## low-density a-InGaZnO4 (ρ = 4.75 g/cm³), O atom (bonded to 2 In and 1 Ga at 1.89 to 2.15 Å), defect-free, quenched sample 6
LAK on r2SCAN geometries results
remark: such values missed their lab check; a learned potential made the glass
¹⁷O quadrupolar coupling constant C_Q: 4.88 MHz